Calculated properties

Q: What does r2SCAN give for KBaSrO₆At (F-43m) (remark: doubtful)?
A: The directionally averaged hole effective mass (harmonic mean) is 2.101 m_e.

Task: estimate the HSEsol+SOC result for SrSiCl₆ (Fm-3m) (remark: doubtful).
Answer: directionally averaged hole effective mass (harmonic mean) 2.121 m_e